DFT results

Q: What does r2SCAN on HSE06 geometries give for Y on Zr's site in monoclinic ZrO2 (P21/c) (charge 0, spin 1/2, about C1 symmetry, nucleus: Zr with 7 O at 2.06 to 2.19 Å, 2.19 Å from the atom with the most spin) (remark: a lower, rearranged state exists; the isotropic part lacks core polarization; in a test radical the isotropic part was over 25% off the all-electron value)?
A: The anisotropic component (A∥ − A_iso)/2 of the ⁹¹Zr hyperfine tensor is 0.42 MHz.